Task: estimate the RPBE//rev-vdW-DF2 result for O₂ on PF₃-precovered Rh(111) (3.0 PF₃/nm²) (supercell area of 1.01 nm²) (remark: the same calculation in rev-vdW-DF2 missed its lab check on clean surfaces; an adsorbed state may be short-lived).
Answer: adsorption energy penalty vs. the clean surface (positive = weaker binding) 0.10 eV

Q: What does PBEsol on r2SCAN+rVV10 geometries give for a free-standing (112) film of 8 cation layers cut from tetragonal (P42/nmc) ZrO2 (indexed on a 3.6 × 3.6 × 5.2 Å cell, with 4 H2O taken up on each face per 37 Å² cell) (remark: the same calculation in r2SCAN+rVV10 missed its lab check; the bare film is only metastable; it may have no barrier to the lower form; only metastable)?
A: The total-energy change on adsorption per H₂O added to the pristine slab (negative if stabilizing) is -1.275 eV.

Task: estimate the r²SCAN result for the V_O–Y_Hf complex in baddeleyite-type hafnia (charge +1, on the O site with 3 Hf at 2.04 to 2.14 Å, atom: Hf with 6 O at 2.02 to 2.15 Å, 2.3 Å from the defect).
Answer: QTAIM atomic charge of Hf in the ground state 2.60 e and Δq_Bader(Hf) relative to the pristine bulk -0.05 e

Task: estimate the HSE06-D3(BJ)//r2SCAN+rVV10 with a ωB97M-V cluster correction result for the reaction O-H* + O-Ge(OH)3* → (O)2Ge(OH)2* + H2O (condensation; following O-H* + GeCl4 → O-GeCl3* + HCl and then O-GeCl3* + H2O → O-GeCl2(OH)* + HCl and then O-GeCl2(OH)* + H2O → O-GeCl(OH)2* + HCl and then O-GeCl(OH)2* + H2O → O-Ge(OH)3* + HCl; the grafted Ge is bonded to one O of the surface) on amorphous SiO2 with 4.1 OH per nm² (1.45 nm² cell) (remark: not checked against measurements; one patch of a glass that a learned potential made).
Answer: energy of reaction including desorption of the gaseous product 0.26 eV

Q: What does rev-vdW-DF2 give for the band of the Mo-Cl stretch of Cl bonded to Mo and W (mixed with the Mo-Cl stretch of Cl bonded to Mo and two W; one mode per cell) at the reacting site before the step MoCl3* → MoCl2* + Cl* (earlier: MoCl5 dissociates at its bond to Cl, then the fragment gives Cl to the face) on pristine W(110) slab (1.1 nm² surface cell) (remark: one Cl had left the Mo atom beforehand, which the equation doesn't show)?
A: The mean length of the bonds involved in the stretch is 2.418 Å.

Task: estimate the r2SCAN on HSE06 geometries result for the Sn_Si–Pt_Si complex in c-silicon (charge -1, spin 1/2, about C1 symmetry, nucleus: Si with 4 Si at 2.31 to 2.36 Å, 3.88 Å from the atom with the most spin) (remark: sensitive to the k-mesh).
Answer: atomic spin population (Voronoi partitioning) 0.021 electrons

Q: What does rev-vdW-DF2 give for the reaction Zr(MeCp)* → Zr* + (MeCp)* on Al-terminated D023-ZrAl3(110)?
A: The breaking Zr-C bond distance at the TS is 3.85 Å, the rigid-slab imaginary frequency at the first-order saddle point, given as a positive number is 48 cm⁻¹, the total net Bader charge of the adsorbed species in the TS geometry is -0.07 e and the change in forward activation energy on including zero-point energy is -0.06 eV.

Task: estimate the r²SCAN result for a Ga atom (bonded to 4 O; 2.81 Å from the defect) at interstitial H (charge -1; as a hydroxyl; nearest metals In at 2.6 Å, In at 2.8 Å, In at 2.8 Å, In at 2.8 Å and Ga at 2.8 Å) in amorphous InGaO_x (In/Ga = 2/1) (remark: not checked against measurements; a learned potential made the glass; metals trap two of the electrons, and in HSE06 such forms are almost never as stable as charge +1; includes a lasting rearrangement of the glass; without the cell's charged background, about 0.2 eV higher per unit of positive charge; with the core hole its sign may differ).
Answer: initial-state chemical shift of the Ga 1s binding energy from its mean in the defect-free film -0.18 eV and Ga 1s binding energy shift without final-state effects, relative to the same atom in the absence of the defect 0.18 eV

Q: What does r2SCAN+rVV10 give for the reaction Co(CO)3(NO) → Co(CO)2(NO)* + CO (neutral ligand's displacement) on β-Si₃N₄ (0001) surface with NH₂ and NH densities of 6.0 and 6.0 nm⁻², respectively (1.50 nm² supercell)?
A: The d(Co-N) of the new bond, product is 2.06 Å.

Task: estimate the LAK on r2SCAN geometries result for an H atom (neighbours Zn at 1.68 Å (which has 3 O), Zn at 1.76 Å (3 O), In at 1.97 Å (3 O); nearest O at 2.74 and 2.74 Å) at an O vacancy with two H 4.3 Å away (charge 0; as two H on metals; the missing O was bonded to 4 In; the metals nearest to the vacant site are In at 2.2 Å, In at 2.7 Å, In at 2.7 Å, In at 2.9 Å and Zn at 3.0 Å) in amorphous In-Zn oxide (In:Zn = 1:2) (remark: such values missed their lab check, which had only other elements; a learned potential made the glass; includes a lasting rearrangement of the glass).
Answer: electric quadrupole coupling constant C_Q of the ²H nucleus -0.055 MHz and η (EFG) 0.15

Task: estimate the HSE06 result for Sc on Hf's site in HfZrO4 in Pc (polar orthorhombic phase, Hf and Zr in alternate (001) planes, charge +1, spin 1, about C1 symmetry, nucleus: O with 1 Sc at 2.15 Å, 1 Hf at 2.25 Å and 1 Zr at 2.27 Å, with the most spin, mean of 2 alike) (remark: a lower, rearranged state exists).
Answer: isotropic part of the ¹⁷O hyperfine tensor -23.4 MHz, ¹⁷O dipolar hyperfine coupling T (A∥ = a_iso + 2T) -60.6 MHz, e²qQ/h for ¹⁷O -13.8 MHz, quadrupole asymmetry parameter 0.04, atomic spin population (Voronoi partitioning) 0.815 electrons and integrated s spin density inside the atomic PAW sphere 0.012 electrons

Task: estimate the transition-state theory with Eckart tunneling on PBE0-D3(BJ)//ωB97X-D3(BJ) result for the vapor-phase ligand metathesis of BH₂CH₃ with SiH₄ giving BH₃ and SiH₃CH₃ (remark: not checked against measurements).
Answer: common logarithm of the high-pressure limiting rate coefficient in cm³ molecule⁻¹ s⁻¹ at 100 °C -22.0, common logarithm of the high-pressure limiting rate coefficient in cm³ molecule⁻¹ s⁻¹ at 200 °C -20.3, common logarithm of the high-pressure limiting rate coefficient in cm³ molecule⁻¹ s⁻¹ at 300 °C -19.2 and common logarithm of the high-pressure limiting rate coefficient in cm³ molecule⁻¹ s⁻¹ at 400 °C -18.3

Task: estimate the B2GP-PLYP-D3(BJ)//ωB97X-D3(BJ) result for gaseous NbF4(NEtMe) (name: (ethylmethylamido)tetrafluoroniobium) (remark: not checked against measurements).
Answer: IE_v 10.02 eV, vertical first electron affinity 0.59 eV, adiabatic EA 1.53 eV and first VDE of the corresponding monoanion 2.00 eV

Q: What does LAK on r2SCAN geometries give for the P63mc phase of ZnO incorporating 1.2×10²¹ Ge atoms per cm³ in place of 2.78% of its Zn atoms (ordered neutral dopants, r2SCAN lattice parameters of the pristine host, site symmetry 3m, spin-orbit coupling neglected) (remark: not checked against measurements; another form is close in energy, and other methods may prefer it)?
A: The number of free electrons per dopant atom is 2.

Q: What does r²SCAN give for Br migration by the interstitial mechanism in zinc-blende GaAs in F-43m (path: the lowest for long-range travel, charge +1)?
A: The activation energy for migration is 1.09 eV.

Q: What does r2SCAN+rVV10 give for 4H polytype SiC(112̄0), adsorbed O coverage 29.8 nm⁻² on the initially clean surface (1.07 nm² supercell) (remark: a rebuilt layer, which a real surface needn't reach)?
A: The average Bader charge on added O atoms coordinated to 2 Si is -1.68 e and the mean O-Si bond length for added O bonded to 2 Si is 1.634 Å.

Task: estimate the r2SCAN on HSE06 geometries result for Be on B's site next to a vacancy of N in h-BN in P63/mmc (at the measured lattice, charge +1, spin 1/2, about Cs symmetry, nucleus: N with 3 B at 1.38 to 1.48 Å, 1.38 Å from the atom with the most spin, mean of 2 alike, the higher in isotropic coupling's size of 2 such) (remark: this charge is never the stable one; the sign means little, as η is near 1).
Answer: ¹⁴N quadrupole coupling constant e²qQ/h 0.55 MHz

Q: What does ωB97M-V/C-PCM//B3LYP-D4 give for the aqueous cleavage of the Sn-O bond of Sn(OH)3-OIn(OH)2(H2O) (a cluster model of an oxide of In, Ga, Zn or Sn, such as IGZO or ITO) by HF with H3O⁺ (3 additional H2O treated explicitly, pre-associated etchant at 1 mol dm⁻³, initial addition of the new group to the metal as an alternative to the lowest route found) (remark: this method missed its lab check; the metal has fewer neighbors than in many solids, so may react far more easily than its film; the metal may hold too few waters; ωB97M-V's barriers on metals are below measured ones; forms with a further bridge, which can be much lower, were left out)?
A: The maximum Gibbs energy rise from the reactants or any minimum to a later transition state at 25 °C is 47.0 kJ mol⁻¹.

Q: What does harmonic transition-state theory on RPBE//rev-vdW-DF2 give for WCl* → W* + Cl* on Si-terminated tetragonal WSi₂(112) with 14.5 preadsorbed O atoms per nm² (supercell area of 1.24 nm²) (remark: the surface itself rearranges; the layer rearranges into a higher form than its reference, and a lower one may exist; the layer has a lower arrangement that the search missed; the barrier may be too high, as the path starts above the reactants' lowest state; may include a further rebuilding of the surface; no saddle, and the path may rise further)?
A: The log10 of the rate constant of the forward reaction in s⁻¹ at 200 °C is -0.6, the log10 of the rate constant of the forward reaction in s⁻¹ at 300 °C is 1.7 and the log10 of the rate constant of the forward reaction in s⁻¹ at 400 °C is 3.2.

Q: What does HSE06-D3(BJ) on r2SCAN+rVV10 geometries give for a single H₂ molecule on an intact free-standing monolayer of trigonal-prismatic (1H) MoS₂ (at the equilibrium physisorption geometry)?
A: The calculated electronic bandgap at the Gamma point (periodic sheet, 81 atoms) is 2.17 eV.

Task: estimate the r2SCAN with semicore states result for an In atom (bonded to 6 O at 2.11 to 2.44 Å) in amorphous In-Ga-Zn-O (In:Ga:Zn = 3:2:1) (quenched, defect-free, sample ID 5) (remark: such values missed their lab check, which had only other elements; a learned potential made the glass).
Answer: ¹¹⁵In nuclear quadrupole coupling constant (C_Q) 230 MHz

Task: estimate the HISS result for a near-interface V_O at Si(001)/SiO₂, interface model 3 (0.4 Å into the a-SiO₂ from interface 1) (remark: one site in one model; a metastable level in HSE06; the same calculation in HSE06 missed its lab check).
Answer: Fermi energy relative to the Si VBM at which charge states +2 and +1 are equally stable 0.38 eV

Q: What does r²SCAN give for SiGe (F-43m) with S on 3.12% of the Ge sites (7.3×10²⁰ cm⁻³) (ordered alloy, periodic array of neutral dopants, at the undoped r2SCAN lattice, site symmetry -43m, no spin-orbit coupling) (remark: not checked against measurements; another form is close in energy, and other methods may prefer it; its carriers are neither clearly free nor bound)?
A: The L-valley energy relative to the conduction band minimum in the undoped host is 0.421 eV.

Task: estimate the RPBE//r2SCAN+rVV10 result for the etch step (*NH)(*O)SiF2 + HF(g) + HF(g) → (*NH)SiF3 + *OH + HF(g) (HF breaking the Si-O back bond, with a second HF as the proton's relay; once the site has reacted with 1 HF) on amorphous Si₂N₂O terminated with 1.7 NH₂, 3.4 OH and 3.4 NH groups per nm² (at the Si initially bonded to F at 1.58 and 1.60 Å, O at 1.62 Å and N at 1.68 Å, breaking its 1.62 Å bond, 1.18 nm² cell) (remark: r2SCAN+rVV10 missed its lab check on barriers; a higher saddle may lie on the way; its edge-sharing tetrahedra may be unusually reactive; one patch of a glass that a learned potential made; one site of one small amorphous model; the saddle covers only a later part of the step; the surface is metastable, as it has a lower form).
Answer: TS energy relative to isolated reactants 0.90 eV